DFT results

- ordered GeS₁.₅Se₀.₅ (space group P3m1, no. 156): MACE-MPA-0+D3(BJ) (machine-learned potential) formation energy -0.30 eV per atom
- Si: HSEsol calculated Eg^dir 3.315 eV [observed: smallest direct gap = 3.4 eV (298 K, at Γ)]
- Ga₃AlAs₃Bi (space group Amm2, no. 38): GFN1-xTB (tight binding) average volume per atom 26.8 Å3/atom
- RuCo₂NiSi₈ (space group Cm, no. 8): PET-OMat-S (machine-learned potential) (remark: without LO-TO splitting) maximum zone-center phonon frequency (no LO-TO splitting) 359 cm^-1
- ordered Mg₀.₅Zn₀.₅Se (space group P4̄m2, no. 115), (100)-plane biaxial strain: +1%, cell clamped out of plane: DFT-PBEsol harmonic average of the effective mass of holes over crystal directions 0.329 m₀
- CaMgB8 (space group Pmn21): DFT-PBE average volume per atom 9.4 Å3/atom
- ordered Si₀.₅Ge₀.₅ (space group R3̄m, no. 166), uniaxially strained by +1.5% along [0001]: DFT (LDA) unit-cell parameter a 3.892 Å, lattice parameter c 19.35 Å, mass density 3.954 g/cm^3, average distance from each atom to its closest neighbor 2.372 Å, shortest Si nearest-neighbour distance 2.353 Å, longest Si bond length in the first coordination shell 2.391 Å
- HfSnS4 (space group P-3m1), +1.6% uniaxial strain along [11-20]: r²SCAN+D3(BJ) calculated Eg^dir 2.051 eV
- CsSbF6 (space group R-3): DFT-PBEsol (remark: doubtful; without LO-TO splitting) maximum zone-center phonon frequency (no LO-TO splitting) 583 cm^-1
- YBiTeSe (space group R3m, no. 160): SevenNet-l3i5 (machine-learned potential) formation energy -0.80 eV per atom
- BaTiO3 (space group Amm2), +2.4% biaxial strain in the (100) plane, other dimensions held: rigid-ion Morse (force field) (remark: doubtful) strain energy 15.20 meV/atom, average in-plane stress (tensile positive) 7.410 GPa
- ordered Ta₀.₂₅Nb₀.₇₅O₂ (space group Cmmm, no. 65), (001) biaxial strain, ε = +2%: DFT-PBE average volume per atom 12.2 Å3/atom